When the band of the antisymmetric deformation of CH3 bonded to Si (6 modes per cell) at the reacting site before the step O-SiMe3* + InMe3 → O-InMe2* + SiMe4 (earlier: SiMe3(NMe2) binds at O-H and loses NMe2 as HNMe2) on hydroxylated α-cristobalite SiO₂(101) (single silanols, 4.9 OH/nm²) (computational cell 1.6 nm² in area) is calculated with PBEsol (remark: not checked against measurements), the infrared intensity per cell for polarization perpendicular to the surface is 11 km/mol.